Simulation summary

formula & symmetry & method & R(450 nm) [%] & R(550 nm) [%] & R(633 nm) [%] & R(650 nm) [%] \\
\hline
SnIr$_2$Mg$_8$ & No. 71 & DFT (r2SCAN) & 58 & 54 & 56 & 57 \\
HfIn$_3$Y$_3$Te$_8$ & No. 166 & r2SCAN+rVV10 & 40 & 39 & 37 & 37 \\
GaNiV$_4$ & No. 65 & DFT (r2SCAN) & 53 & 52 & 57 & 58 \\
GaIn$_3$La$_2$ & No. 69 & DFT (r2SCAN) & 48 & 43 & 46 & 47 \\
Ca2AgAu4Ga3 & P-4m2 & DFT (r2SCAN) & 64 & 72 & 75 & 75 \\
Sc4AsS3 & Cmmm & DFT (r2SCAN) & 20 & 15 & 28 & 36 \\
WTi$_2$Sc & No. 123 & DFT (r2SCAN) & 51 & 51 & 50 & 50 \\
Sn$_5$RhSr & No. 123 & DFT (r2SCAN) & 62 & 62 & 63 & 64 \\
MnFe2Ir & P4/mmm & DFT (r2SCAN) & 66 & 66 & 66 & 65 \\
InZn$_2$SrGe & No. 107 & DFT (r2SCAN) & 59 & 53 & 49 & 50 \\
IrLa$_2$ & No. 136 & DFT (r2SCAN) & 36 & 40 & 61 & 63 \\
SnAgTm & No. 186 & DFT (r2SCAN) & 48 & 56 & 58 & 57 \\